Calculations on ZrScNO2 in Imma, No. 74 with MACE-MPA-0 (machine-learned potential) yield a modulus of rigidity (Hill average) of 78.10 GPa, a modulus of elasticity (Hill average) of 205.4 GPa, a VRH Poisson's ratio of 0.315, a vL (polycrystal) of 7.831 km/s, an aggregate shear-wave velocity VS of 4.069 km/s and a Debye characteristic temperature from elastic data of 579.2 K. Calculations on Ga4Fe3Mn in P4/mmm, No. 123 with MACE-MPA-0 (machine-learned potential) (remark: without LO-TO splitting) yield a highest optical phonon frequency at Γ of 222 cm^-1.